Relaxed structures from a DFT study of Cl at the coincidence interface of Cu(111) with O-terminated α-Al2O3(0001)

They can include metastable forms and reference structures, such as a clean host or a free molecule. Learned potentials proposed many of the starting structures, and made any amorphous part.

A periodic cell (Al32ClCu89O60), relaxed in r2SCAN with the first 33 atoms held:
182
Lattice="8.8491 2.1896 0 -6.3208 6.5688 0 -5.0566 1.4597 24.2337" pbc="T T T"
Al -5.668 4.018 20.464
Al -1.266 5.081 20.464
Al -8.868 7.306 20.464
Al -4.425 8.388 20.479
Al -0.605 2.545 20.688
Al 3.775 3.622 20.688
Al -3.803 5.859 20.688
Al 0.632 6.928 20.709
O 2.323 3.228 21.606
O -3.418 7.313 21.606
O -5.859 8.053 21.606
O -2.062 2.115 21.668
O -4.718 2.909 21.668
O -0.275 4.017 21.669
O -2.702 4.812 21.668
O -5.242 5.409 21.669
O -1.436 9.169 21.669
O 1.787 5.976 21.751
O -7.97 6.215 21.751
O -0.77 6.404 21.751
Cu -3.16 3.279 22.769
Cu 0.541 5.309 23.058
Cu -6.769 5.469 23.058
Cu -0.724 7.817 23.058
Cu -5.756 3.238 23.263
Cu -1.898 5.547 23.263
Cu -8.148 7.62 23.263
Cu -0.692 3.242 23.363
Cu 1.855 3.245 23.362
Cu -4.363 5.435 23.363
Cu -5.639 7.639 23.362
Cu -10.747 7.728 23.363
Cu -3.169 7.71 23.362
Cu -3.137 3.299 0.861
Cu 0.651 1.153 1.042
Cu 1.957 3.282 1.048
Cu 4.461 3.311 1.05
Cu 3.146 1.08 1.051
Cu -0.63 3.303 1.057
Cu 6.945 3.316 1.062
Cu -4.397 5.469 1.057
Cu -1.873 5.455 1.067
Cu 0.67 5.481 1.133
Cu 3.21 5.507 1.055
Cu -0.625 7.666 1.136
Cu 1.915 7.696 1.136
Cu -0.592 0.423 3.136
Cu -1.857 2.609 3.097
Cu 0.684 2.603 3.104
Cu 3.218 2.574 3.098
Cu 5.742 2.591 3.135
Cu -3.126 4.759 3.097
Cu -0.589 4.78 3.145
Cu 1.966 4.77 3.132
Cu 4.498 4.781 3.079
Cu -4.397 6.963 3.107
Cu -1.871 6.951 3.14
Cu 3.208 6.958 3.139
Cu 0.678 6.964 3.175
Cu 3.264 4.063 5.146
Cu -0.556 1.895 5.177
Cu 1.976 1.876 5.154
Cu 4.51 1.881 5.173
Cu -4.347 4.049 5.187
Cu -1.836 4.084 5.18
Cu 0.699 4.074 5.18
Cu 5.787 4.074 5.173
Cu -5.623 6.235 5.168
Cu -3.105 6.246 5.18
Cu 1.968 6.239 5.203
Cu -0.58 6.266 5.206
Cu 0.712 8.447 5.202
Cu 0.74 1.119 7.164
Cu -0.566 3.375 7.236
Cu 2.007 3.383 7.158
Cu 4.564 3.379 7.217
Cu -3.039 7.748 7.209
Cu -1.765 1.156 7.263
Cu -3.051 3.352 7.262
Cu -4.335 5.514 7.252
Cu 3.255 5.526 7.255
Cu -1.826 5.567 7.28
Cu 0.676 5.554 7.252
Cu 1.997 7.699 7.257
Cu -0.527 7.762 7.262
Cu 3.39 2.783 9.243
Cu -1.818 2.581 9.322
Cu 1.903 4.924 9.261
Cu 4.499 4.899 9.34
Cu -6.77 6.89 9.308
Cu -4.132 6.915 9.283
Cu -1.738 7.147 9.341
Cu 5.865 2.686 9.379
Cu -5.546 4.812 9.366
Cu -3.017 4.786 9.355
Cu -0.633 4.863 9.364
Cu 0.719 7.03 9.359
Cl 1.037 2.429 9.516
Cu -1.181 1.092 11.431
Cu -1.826 3.666 11.444
Cu 5.265 3.998 11.434
Cu -4.245 4.291 11.433
Cu 2.831 4.667 11.405
Cu 0.389 5.549 11.396
Cu -2.386 6.115 11.396
Cu 2.068 7.39 11.441
Cu -0.474 7.926 11.444
Cu 0.675 3.189 11.528
Cu -5.003 6.781 11.496
Cu -2.801 8.53 11.471
O 0.395 1.573 12.718
O 2.427 3.179 12.712
O -2.057 2.139 12.848
O -2.764 4.808 12.844
O 1.677 5.909 12.824
O -0.772 6.492 12.799
O -3.5 7.201 12.788
O 0.962 8.328 12.839
O -1.472 9.184 12.847
O -0.317 3.959 12.885
O 4.145 5.034 12.85
O -5.215 5.384 12.867
Al -5.71 3.974 13.846
Al -1.285 5.112 13.839
Al -8.861 7.276 13.849
Al -4.455 8.38 13.78
Al 3.785 3.618 14.047
Al -0.662 2.541 14.066
Al -3.817 5.809 14.07
Al 0.62 6.913 14.06
O 0.89 2.825 15.013
O 2.761 4.798 15.038
O -2.281 6.115 15.045
O -4.835 7.011 15.018
O -7.48 7.636 15.047
O -3.067 8.72 15.013
O -3.54 1.721 15.06
O -1.663 3.727 15.057
O -4.33 4.346 15.062
O -6.703 5.001 15.061
O 0.095 5.456 15.056
O -0.389 8.095 15.057
Al -3.174 3.265 15.937
Al 1.246 4.36 15.927
Al -6.332 6.547 15.932
Al -1.911 7.653 15.929
Al -5.701 3.996 16.403
Al -1.278 5.098 16.4
Al -8.859 7.282 16.404
Al -4.437 8.377 16.37
O 2.23 3.354 17.233
O -0.109 4.029 17.25
O -3.27 7.31 17.233
O -5.945 7.905 17.235
O -2.193 2.259 17.256
O -4.534 2.929 17.256
O -2.784 4.622 17.256
O -5.357 5.542 17.254
O 1.641 5.716 17.263
O -7.695 6.214 17.265
O -0.929 6.639 17.265
O -1.518 8.998 17.253
Al -0.635 2.54 18.127
Al 3.779 3.633 18.127
Al -3.801 5.832 18.127
Al 0.624 6.921 18.142
Al -3.166 3.274 18.592
Al 1.262 4.366 18.594
Al -6.325 6.563 18.596
Al -1.906 7.652 18.595
O 0.746 2.861 19.429
O -4.761 6.869 19.43
O -2.949 8.854 19.43
O -3.681 1.778 19.461
O -1.609 3.576 19.461
O -4.201 4.472 19.462
O 2.816 4.691 19.456
O -6.84 5.07 19.488
O 0.23 5.562 19.488
O -2.4 6.146 19.457
O -7.38 7.748 19.457
O -0.353 7.952 19.489

A periodic cell (Al32ClCu89O60), relaxed in r2SCAN with the first 33 atoms held:
182
Lattice="8.8491 2.1896 0 -6.3208 6.5688 0 -5.0566 1.4597 24.2337" pbc="T T T"
Al -5.668 4.018 20.464
Al -1.266 5.081 20.464
Al -8.868 7.306 20.464
Al -4.425 8.388 20.479
Al -0.605 2.545 20.688
Al 3.775 3.622 20.688
Al -3.803 5.859 20.688
Al 0.632 6.928 20.709
O 2.323 3.228 21.606
O -3.418 7.313 21.606
O -5.859 8.053 21.606
O -2.062 2.115 21.668
O -4.718 2.909 21.668
O -0.275 4.017 21.669
O -2.702 4.812 21.668
O -5.242 5.409 21.669
O -1.436 9.169 21.669
O 1.787 5.976 21.751
O -7.97 6.215 21.751
O -0.77 6.404 21.751
Cu -3.16 3.279 22.769
Cu 0.541 5.309 23.058
Cu -6.769 5.469 23.058
Cu -0.724 7.817 23.058
Cu -5.756 3.238 23.263
Cu -1.898 5.547 23.263
Cu -8.148 7.62 23.263
Cu -0.692 3.242 23.363
Cu 1.855 3.245 23.362
Cu -4.363 5.435 23.363
Cu -5.639 7.639 23.362
Cu -10.747 7.728 23.363
Cu -3.169 7.71 23.362
Cu -3.14 3.297 0.863
Cu 0.65 1.151 1.036
Cu 1.956 3.278 1.044
Cu 3.147 1.078 1.052
Cu -0.635 3.3 1.055
Cu 4.46 3.31 1.051
Cu 6.942 3.312 1.064
Cu -4.397 5.465 1.054
Cu -1.876 5.453 1.063
Cu 0.668 5.478 1.13
Cu 3.209 5.503 1.055
Cu -0.626 7.663 1.133
Cu 1.912 7.692 1.13
Cu -0.596 0.412 3.126
Cu -1.868 2.602 3.095
Cu 0.676 2.598 3.095
Cu 3.213 2.572 3.098
Cu 5.732 2.585 3.14
Cu -3.128 4.757 3.099
Cu -0.598 4.774 3.137
Cu 1.962 4.764 3.124
Cu 4.493 4.775 3.081
Cu -1.872 6.948 3.138
Cu -4.404 6.959 3.1
Cu 3.207 6.957 3.127
Cu 0.672 6.961 3.168
Cu -0.568 1.871 5.149
Cu 1.961 1.87 5.146
Cu 4.491 1.875 5.183
Cu -4.352 4.046 5.178
Cu -1.841 4.071 5.186
Cu 0.696 4.064 5.161
Cu 3.249 4.052 5.155
Cu 5.768 4.063 5.181
Cu -5.629 6.234 5.174
Cu 1.975 6.239 5.17
Cu -3.12 6.253 5.162
Cu -0.584 6.262 5.193
Cu 0.702 8.441 5.203
Cu 0.728 1.117 7.191
Cu -0.548 3.321 7.19
Cu 1.972 3.356 7.189
Cu 4.535 3.365 7.242
Cu -4.332 5.518 7.246
Cu 3.249 5.523 7.229
Cu -1.844 5.577 7.226
Cu 0.701 5.559 7.179
Cu 1.984 7.691 7.249
Cu -3.075 7.753 7.222
Cu -1.784 1.149 7.258
Cu -3.057 3.344 7.266
Cu -0.548 7.745 7.271
Cu 0.768 2.481 9.204
Cu 1.932 4.881 9.216
Cu -1.794 2.517 9.34
Cu 3.221 2.793 9.269
Cu -5.576 4.813 9.32
Cu -3.058 4.825 9.333
Cu 4.513 4.889 9.332
Cu -6.748 6.931 9.314
Cu -4.209 7.001 9.285
Cu 0.731 7.089 9.344
Cu 5.815 2.676 9.364
Cu -1.823 7.22 9.352
Cl -0.582 4.757 9.692
Cu -1.153 1.17 11.412
Cu 5.224 3.916 11.423
Cu -4.359 4.277 11.378
Cu 2.832 4.504 11.362
Cu -2.638 6.173 11.401
Cu 2.042 7.421 11.416
Cu -0.544 7.9 11.432
Cu 0.895 2.931 11.531
Cu -2.033 3.573 11.539
Cu 0.502 5.415 11.508
Cu -5.095 6.933 11.465
Cu -2.932 8.561 11.472
O -0.752 6.463 12.742
O -0.366 3.918 12.752
O -2.781 4.831 12.831
O 4.128 5.029 12.809
O -5.215 5.401 12.811
O 1.686 5.922 12.841
O 0.934 8.331 12.797
O -2.071 2.115 12.877
O 2.39 3.211 12.851
O -3.493 7.227 12.857
O -5.937 8.095 12.857
O -1.506 9.168 12.851
Al -5.695 3.986 13.825
Al -1.273 5.097 13.794
Al -8.873 7.258 13.845
Al -4.448 8.371 13.864
Al 0.621 6.915 14.047
Al -0.661 2.538 14.066
Al 3.78 3.623 14.071
Al -3.818 5.819 14.07
O -1.665 3.728 15.033
O -4.325 4.347 15.042
O 2.768 4.815 15.047
O -6.698 5.011 15.043
O 0.1 5.441 15.022
O -2.267 6.112 15.032
O -0.393 8.085 15.047
O -3.543 1.719 15.06
O 0.876 2.826 15.05
O -4.823 7 15.061
O -7.49 7.629 15.056
O -3.066 8.731 15.065
Al -3.172 3.266 15.929
Al 1.249 4.366 15.929
Al -6.338 6.546 15.939
Al -1.908 7.644 15.935
Al -5.702 3.997 16.393
Al -1.277 5.097 16.378
Al -8.858 7.283 16.403
Al -4.436 8.379 16.411
O 2.23 3.361 17.249
O -0.112 4.035 17.247
O -2.783 4.623 17.245
O -3.264 7.306 17.25
O -2.192 2.263 17.252
O -4.533 2.932 17.252
O -5.36 5.537 17.256
O 1.639 5.72 17.257
O -7.697 6.213 17.266
O -0.926 6.634 17.257
O -5.949 7.903 17.252
O -1.512 8.996 17.258
Al -0.637 2.546 18.129
Al 3.785 3.636 18.129
Al -3.801 5.826 18.129
Al 0.622 6.919 18.141
Al -3.165 3.275 18.587
Al 1.263 4.368 18.595
Al -6.327 6.563 18.601
Al -1.905 7.65 18.598
O 0.745 2.864 19.431
O -4.761 6.867 19.433
O -2.948 8.855 19.433
O -3.681 1.78 19.46
O -1.61 3.577 19.46
O -4.199 4.471 19.46
O 2.818 4.694 19.458
O -6.84 5.07 19.49
O 0.23 5.562 19.488
O -2.399 6.144 19.458
O -7.382 7.748 19.46
O -0.353 7.951 19.489

A periodic cell (Al32ClCu89O60), relaxed in r2SCAN with the first 33 atoms held:
182
Lattice="8.8491 2.1896 0 -6.3208 6.5688 0 -5.0566 1.4597 24.2337" pbc="T T T"
Al -5.668 4.018 20.464
Al -1.266 5.081 20.464
Al -8.868 7.306 20.464
Al -4.425 8.388 20.479
Al -0.605 2.545 20.688
Al 3.775 3.622 20.688
Al -3.803 5.859 20.688
Al 0.632 6.928 20.709
O 2.323 3.228 21.606
O -3.418 7.313 21.606
O -5.859 8.053 21.606
O -2.062 2.115 21.668
O -4.718 2.909 21.668
O -0.275 4.017 21.669
O -2.702 4.812 21.668
O -5.242 5.409 21.669
O -1.436 9.169 21.669
O 1.787 5.976 21.751
O -7.97 6.215 21.751
O -0.77 6.404 21.751
Cu -3.16 3.279 22.769
Cu 0.541 5.309 23.058
Cu -6.769 5.469 23.058
Cu -0.724 7.817 23.058
Cu -5.756 3.238 23.263
Cu -1.898 5.547 23.263
Cu -8.148 7.62 23.263
Cu -0.692 3.242 23.363
Cu 1.855 3.245 23.362
Cu -4.363 5.435 23.363
Cu -5.639 7.639 23.362
Cu -10.747 7.728 23.363
Cu -3.169 7.71 23.362
Cu -3.171 3.267 0.862
Cu 0.615 1.121 1.047
Cu 3.114 1.051 1.042
Cu 1.929 3.248 1.044
Cu -0.663 3.274 1.051
Cu 4.43 3.281 1.053
Cu 6.913 3.282 1.058
Cu -4.43 5.436 1.05
Cu -1.906 5.423 1.057
Cu 0.638 5.45 1.134
Cu 3.179 5.474 1.061
Cu -0.655 7.635 1.134
Cu 1.881 7.662 1.135
Cu -0.656 0.36 3.131
Cu -1.927 2.542 3.085
Cu 0.615 2.545 3.094
Cu 3.158 2.51 3.097
Cu 5.676 2.526 3.139
Cu -3.192 4.691 3.086
Cu -0.661 4.719 3.137
Cu 1.901 4.707 3.131
Cu 4.428 4.71 3.089
Cu -4.461 6.896 3.095
Cu -1.934 6.887 3.13
Cu 3.141 6.895 3.136
Cu 0.612 6.901 3.178
Cu 1.866 1.787 5.119
Cu -0.654 1.805 5.162
Cu 4.415 1.784 5.176
Cu -4.454 3.943 5.171
Cu -1.936 3.974 5.169
Cu 0.599 3.989 5.167
Cu 3.152 3.959 5.163
Cu 5.68 3.975 5.18
Cu -5.716 6.148 5.17
Cu -3.199 6.146 5.157
Cu 1.874 6.144 5.207
Cu -0.673 6.169 5.205
Cu 0.629 8.359 5.194
Cu -3.2 7.621 7.149
Cu -1.879 1.044 7.243
Cu 0.612 1.026 7.181
Cu -0.681 3.25 7.233
Cu 1.825 3.238 7.171
Cu 4.415 3.231 7.246
Cu -4.443 5.366 7.214
Cu -0.631 7.629 7.24
Cu -3.19 3.215 7.253
Cu -1.94 5.431 7.256
Cu 0.557 5.439 7.267
Cu 3.113 5.384 7.26
Cu 1.883 7.58 7.259
Cu 0.527 2.365 9.247
Cu 2.942 2.645 9.208
Cu -4.426 6.797 9.155
Cu -1.919 2.488 9.322
Cu 5.82 2.63 9.319
Cu -3.142 4.629 9.313
Cu -0.686 4.637 9.344
Cu 1.72 4.673 9.311
Cu 4.348 4.683 9.333
Cu -6.879 6.759 9.322
Cu -5.66 4.615 9.357
Cu 0.675 6.863 9.362
Cl -1.978 7.454 9.888
Cu -1.041 1.242 11.39
Cu -3.48 1.916 11.434
Cu 0.929 3.085 11.448
Cu -1.707 3.691 11.409
Cu -4.245 4.314 11.418
Cu 2.837 4.738 11.398
Cu 0.374 5.444 11.427
Cu -5.057 6.939 11.437
Cu 2.074 7.412 11.44
Cu 3.404 2.232 11.543
Cu -2.452 6.042 11.473
Cu -0.357 8.002 11.492
O 0.42 1.591 12.798
O -2.022 2.168 12.842
O 4.874 2.666 12.82
O -4.692 2.877 12.839
O -0.284 3.981 12.818
O -5.19 5.424 12.818
O 1.702 5.939 12.814
O -0.747 6.507 12.772
O -3.494 7.241 12.764
O 2.41 3.263 12.856
O -2.753 4.802 12.87
O -7.845 6.173 12.855
Al -5.687 4.017 13.834
Al -1.247 5.124 13.829
Al -8.834 7.311 13.844
Al -4.425 8.387 13.83
Al -0.626 2.571 14.056
Al 3.81 3.656 14.074
Al -3.798 5.841 14.058
Al 0.639 6.937 14.056
O 0.906 2.844 15.041
O -1.637 3.749 15.049
O 0.122 5.473 15.045
O -2.254 6.137 15.033
O -4.807 7.024 15.038
O -0.374 8.12 15.047
O -3.039 8.744 15.036
O -3.516 1.75 15.056
O -4.309 4.375 15.051
O 2.785 4.837 15.052
O -6.683 5.03 15.052
O -7.462 7.664 15.052
Al -3.154 3.292 15.933
Al 1.268 4.382 15.933
Al -6.318 6.569 15.934
Al -1.889 7.667 15.932
Al -5.687 4.014 16.398
Al -1.26 5.113 16.394
Al -8.842 7.301 16.401
Al -4.42 8.395 16.394
O 2.244 3.372 17.243
O -3.253 7.321 17.242
O -5.932 7.918 17.244
O -2.18 2.277 17.254
O -4.519 2.945 17.254
O -0.097 4.046 17.253
O -2.769 4.638 17.25
O -5.346 5.555 17.255
O 1.655 5.733 17.264
O -7.684 6.228 17.264
O -0.914 6.652 17.26
O -1.5 9.013 17.254
Al -0.626 2.554 18.128
Al 3.794 3.647 18.129
Al -3.791 5.841 18.128
Al 0.634 6.933 18.142
Al -3.158 3.282 18.589
Al 1.269 4.375 18.597
Al -6.319 6.571 18.598
Al -1.899 7.659 18.596
O 0.75 2.869 19.431
O -4.756 6.874 19.432
O -2.944 8.86 19.431
O -3.676 1.786 19.461
O -1.605 3.582 19.461
O -4.196 4.477 19.46
O 2.822 4.698 19.458
O -6.836 5.077 19.489
O 0.233 5.567 19.489
O -2.395 6.151 19.457
O -7.378 7.753 19.458
O -0.348 7.957 19.488

A periodic cell (Al32ClCu89O60), relaxed in r2SCAN with the first 33 atoms held:
182
Lattice="8.8491 2.1896 0 -6.3208 6.5688 0 -5.0566 1.4597 24.2337" pbc="T T T"
Al -5.668 4.018 20.464
Al -1.266 5.081 20.464
Al -8.868 7.306 20.464
Al -4.425 8.388 20.479
Al -0.605 2.545 20.688
Al 3.775 3.622 20.688
Al -3.803 5.859 20.688
Al 0.632 6.928 20.709
O 2.323 3.228 21.606
O -3.418 7.313 21.606
O -5.859 8.053 21.606
O -2.062 2.115 21.668
O -4.718 2.909 21.668
O -0.275 4.017 21.669
O -2.702 4.812 21.668
O -5.242 5.409 21.669
O -1.436 9.169 21.669
O 1.787 5.976 21.751
O -7.97 6.215 21.751
O -0.77 6.404 21.751
Cu -3.16 3.279 22.769
Cu 0.541 5.309 23.058
Cu -6.769 5.469 23.058
Cu -0.724 7.817 23.058
Cu -5.756 3.238 23.263
Cu -1.898 5.547 23.263
Cu -8.148 7.62 23.263
Cu -0.692 3.242 23.363
Cu 1.855 3.245 23.362
Cu -4.363 5.435 23.363
Cu -5.639 7.639 23.362
Cu -10.747 7.728 23.363
Cu -3.169 7.71 23.362
Cu -3.137 3.248 0.861
Cu 3.149 1.033 1.05
Cu 1.957 3.23 1.033
Cu -4.397 5.418 1.049
Cu 0.648 1.105 1.051
Cu -0.631 3.254 1.059
Cu 4.463 3.267 1.05
Cu 6.947 3.266 1.066
Cu -1.874 5.404 1.054
Cu 0.671 5.435 1.131
Cu 3.211 5.459 1.058
Cu -0.624 7.62 1.131
Cu 1.917 7.647 1.136
Cu -0.59 0.327 3.141
Cu -1.856 2.508 3.101
Cu 0.686 2.511 3.099
Cu 3.218 2.482 3.089
Cu 5.74 2.498 3.138
Cu -3.124 4.652 3.083
Cu -0.592 4.687 3.134
Cu 1.964 4.676 3.125
Cu 4.494 4.681 3.086
Cu -1.869 6.849 3.124
Cu -4.397 6.861 3.096
Cu 3.21 6.863 3.139
Cu 0.673 6.874 3.17
Cu 1.97 1.729 5.133
Cu 4.503 1.724 5.147
Cu -0.543 1.753 5.178
Cu -4.347 3.9 5.18
Cu -1.823 3.931 5.177
Cu 0.697 3.939 5.17
Cu 3.244 3.914 5.154
Cu 5.786 3.933 5.178
Cu -5.617 6.102 5.179
Cu -3.108 6.086 5.151
Cu -0.576 6.122 5.203
Cu 1.959 6.113 5.184
Cu 0.719 8.313 5.206
Cu 1.964 3.166 7.178
Cu 4.552 3.157 7.171
Cu -4.326 5.303 7.247
Cu 3.223 5.343 7.207
Cu -5.564 7.515 7.205
Cu -3.054 7.52 7.157
Cu -1.756 0.996 7.26
Cu -3.042 3.165 7.258
Cu -0.533 3.181 7.252
Cu -1.817 5.37 7.259
Cu 0.696 5.382 7.252
Cu 2.005 7.525 7.265
Cu -0.519 7.576 7.251
Cu 3.195 2.33 9.135
Cu 0.748 2.268 9.262
Cu -1.711 2.407 9.333
Cu 1.743 4.54 9.309
Cu -5.563 4.589 9.346
Cu -2.982 4.616 9.347
Cu -0.595 4.61 9.329
Cu -6.74 6.719 9.329
Cu -4.183 6.711 9.272
Cu -1.697 6.923 9.306
Cu -0.392 9.04 9.314
Cu 0.756 6.818 9.375
Cl 4.116 4.379 9.757
Cu -1.046 1.191 11.391
Cu -1.703 3.764 11.387
Cu -6.762 5.259 11.432
Cu 0.259 5.504 11.425
Cu -2.399 6.178 11.427
Cu -0.491 7.913 11.426
Cu -3.386 2.035 11.51
Cu 0.828 3.115 11.456
Cu -4.214 4.555 11.459
Cu 2.636 4.87 11.535
Cu -5.012 7.025 11.451
Cu -2.863 8.544 11.481
O 4.86 2.701 12.742
O 2.426 3.212 12.743
O 0.401 1.602 12.809
O -2.03 2.174 12.847
O -4.74 2.921 12.816
O -0.308 4 12.843
O 1.661 5.957 12.847
O -0.79 6.535 12.834
O -3.487 7.236 12.848
O 0.949 8.359 12.795
O -2.771 4.829 12.853
O -5.235 5.473 12.87
Al -1.284 5.129 13.846
Al -8.859 7.3 13.819
Al -4.439 8.416 13.826
Al -5.702 4.041 13.855
Al 3.787 3.671 14.02
Al -0.643 2.579 14.066
Al -3.816 5.858 14.083
Al 0.612 6.948 14.064
O -3.538 1.757 15.026
O 0.893 2.862 15.035
O 2.766 4.841 15.038
O -7.482 7.662 15.039
O -0.398 8.132 15.037
O -3.051 8.768 15.021
O -1.658 3.752 15.055
O -4.327 4.387 15.065
O -6.708 5.042 15.061
O 0.098 5.483 15.059
O -2.277 6.137 15.059
O -4.824 7.047 15.056
Al -3.173 3.29 15.93
Al 1.255 4.394 15.932
Al -6.334 6.58 15.938
Al -1.91 7.681 15.929
Al -5.699 4.021 16.406
Al -1.275 5.121 16.405
Al -8.857 7.306 16.388
Al -4.436 8.403 16.392
O -2.193 2.279 17.247
O 2.233 3.379 17.241
O -3.265 7.332 17.242
O -5.947 7.926 17.245
O -1.511 9.02 17.247
O -4.532 2.947 17.251
O -0.108 4.051 17.256
O -2.782 4.639 17.256
O -5.359 5.562 17.26
O 1.644 5.738 17.265
O -7.698 6.236 17.261
O -0.925 6.662 17.264
Al -0.638 2.559 18.128
Al 3.784 3.649 18.128
Al -3.799 5.847 18.129
Al 0.626 6.939 18.142
Al -3.166 3.285 18.588
Al 1.263 4.377 18.598
Al -6.325 6.575 18.599
Al -1.903 7.662 18.596
O 0.746 2.87 19.432
O -4.76 6.876 19.432
O -2.948 8.863 19.43
O -3.68 1.786 19.46
O -1.611 3.582 19.46
O -4.202 4.479 19.461
O 2.818 4.699 19.458
O -6.84 5.079 19.489
O 0.229 5.57 19.489
O -2.399 6.153 19.457
O -7.383 7.756 19.458
O -0.352 7.959 19.489

A periodic cell (Al32ClCu89O60), relaxed in r2SCAN with the first 33 atoms held:
182
Lattice="8.8491 2.1896 0 -6.3208 6.5688 0 -5.0566 1.4597 24.2337" pbc="T T T"
Al -5.668 4.018 20.464
Al -1.266 5.081 20.464
Al -8.868 7.306 20.464
Al -4.425 8.388 20.479
Al -0.605 2.545 20.688
Al 3.775 3.622 20.688
Al -3.803 5.859 20.688
Al 0.632 6.928 20.709
O 2.323 3.228 21.606
O -3.418 7.313 21.606
O -5.859 8.053 21.606
O -2.062 2.115 21.668
O -4.718 2.909 21.668
O -0.275 4.017 21.669
O -2.702 4.812 21.668
O -5.242 5.409 21.669
O -1.436 9.169 21.669
O 1.787 5.976 21.751
O -7.97 6.215 21.751
O -0.77 6.404 21.751
Cu -3.16 3.279 22.769
Cu 0.541 5.309 23.058
Cu -6.769 5.469 23.058
Cu -0.724 7.817 23.058
Cu -5.756 3.238 23.263
Cu -1.898 5.547 23.263
Cu -8.148 7.62 23.263
Cu -0.692 3.242 23.363
Cu 1.855 3.245 23.362
Cu -4.363 5.435 23.363
Cu -5.639 7.639 23.362
Cu -10.747 7.728 23.363
Cu -3.169 7.71 23.362
Cu -3.16 3.28 0.863
Cu 0.627 1.133 1.042
Cu 3.126 1.063 1.041
Cu 1.937 3.263 1.041
Cu -0.653 3.286 1.053
Cu 4.441 3.295 1.052
Cu 6.924 3.295 1.058
Cu -4.42 5.447 1.053
Cu -1.896 5.437 1.059
Cu 0.648 5.463 1.132
Cu 3.19 5.487 1.058
Cu -0.645 7.648 1.132
Cu 1.894 7.675 1.132
Cu -0.635 0.383 3.129
Cu 3.174 2.54 3.09
Cu -1.905 2.569 3.091
Cu 0.638 2.564 3.09
Cu 5.701 2.556 3.137
Cu -3.17 4.718 3.09
Cu -0.641 4.744 3.136
Cu 1.92 4.732 3.129
Cu 4.45 4.739 3.09
Cu -4.436 6.925 3.09
Cu -1.912 6.913 3.129
Cu 3.162 6.917 3.136
Cu 0.633 6.928 3.171
Cu 1.904 1.82 5.131
Cu 4.438 1.831 5.149
Cu 0.628 4.01 5.149
Cu -5.674 6.189 5.15
Cu -0.627 1.835 5.164
Cu -4.418 3.989 5.185
Cu -1.906 4.02 5.183
Cu 3.184 4.004 5.163
Cu 5.715 4.019 5.182
Cu -3.165 6.188 5.165
Cu -0.64 6.207 5.197
Cu 1.904 6.184 5.197
Cu 0.655 8.398 5.196
Cu 0.659 1.06 7.173
Cu -0.648 3.282 7.224
Cu 1.875 3.279 7.172
Cu 4.452 3.302 7.224
Cu -4.404 5.444 7.226
Cu 0.611 5.456 7.217
Cu 1.933 7.639 7.217
Cu -3.133 7.686 7.173
Cu -0.617 7.691 7.217
Cu -1.861 1.074 7.274
Cu -3.15 3.28 7.271
Cu -1.885 5.497 7.275
Cu 3.144 5.456 7.274
Cu 0.596 2.446 9.205
Cu 3.112 2.646 9.206
Cu -4.297 6.937 9.21
Cu -1.909 2.468 9.345
Cu 5.63 2.66 9.338
Cu -0.682 4.618 9.337
Cu 1.786 4.645 9.278
Cu -5.548 4.748 9.339
Cu -3.069 4.757 9.347
Cu 4.376 4.802 9.346
Cu -6.8 6.873 9.28
Cu -1.906 7.079 9.281
Cl 0.638 6.926 9.891
Cu -1.021 1.252 11.405
Cu -3.492 1.852 11.42
Cu 0.953 3.004 11.442
Cu -1.757 3.701 11.42
Cu -4.225 4.279 11.42
Cu 2.87 4.623 11.404
Cu -2.477 6.143 11.404
Cu -4.982 6.979 11.441
Cu -2.929 8.606 11.441
Cu -6.645 5.288 11.531
Cu 0.327 5.292 11.532
Cu -0.631 8.011 11.53
O 0.417 1.563 12.825
O -2.032 2.161 12.841
O 4.842 2.646 12.836
O 2.414 3.227 12.824
O -0.293 3.956 12.836
O -2.757 4.815 12.841
O 4.157 5.049 12.841
O -5.181 5.423 12.835
O 1.719 5.953 12.789
O -0.755 6.474 12.788
O -3.464 7.235 12.825
O 0.932 8.356 12.788
Al -5.689 3.997 13.837
Al -1.274 5.109 13.837
Al -8.84 7.298 13.837
Al -4.425 8.388 13.841
Al 0.632 6.928 14.033
Al -0.632 2.552 14.068
Al 3.795 3.641 14.067
Al -3.796 5.832 14.068
O 0.9 2.836 15.048
O 2.777 4.824 15.049
O -6.69 5.023 15.041
O 0.115 5.463 15.041
O -2.262 6.122 15.049
O -4.808 7.016 15.048
O -7.468 7.647 15.049
O -0.378 8.108 15.041
O -3.046 8.742 15.048
O -3.523 1.738 15.051
O -1.645 3.735 15.051
O -4.313 4.363 15.051
Al -3.161 3.279 15.934
Al 1.26 4.377 15.933
Al -6.322 6.557 15.933
Al -1.891 7.66 15.933
Al -5.692 4.007 16.397
Al -1.264 5.107 16.397
Al -8.846 7.291 16.397
Al -4.425 8.388 16.401
O 2.24 3.368 17.247
O -3.255 7.316 17.247
O -5.938 7.911 17.247
O -2.184 2.268 17.252
O -4.524 2.938 17.252
O -0.101 4.04 17.254
O -2.774 4.63 17.252
O -5.35 5.548 17.254
O 1.65 5.728 17.262
O -7.687 6.221 17.262
O -0.917 6.646 17.262
O -1.502 9.007 17.254
Al -0.63 2.549 18.129
Al 3.791 3.642 18.129
Al -3.794 5.835 18.129
Al 0.632 6.928 18.142
Al -3.161 3.279 18.589
Al 1.268 4.371 18.598
Al -6.321 6.568 18.598
Al -1.9 7.655 18.598
O 0.749 2.866 19.432
O -4.758 6.871 19.432
O -2.945 8.858 19.432
O -3.678 1.783 19.461
O -1.607 3.579 19.461
O -4.197 4.474 19.461
O 2.821 4.696 19.458
O -6.837 5.074 19.489
O 0.233 5.565 19.489
O -2.396 6.148 19.458
O -7.379 7.75 19.458
O -0.349 7.955 19.489
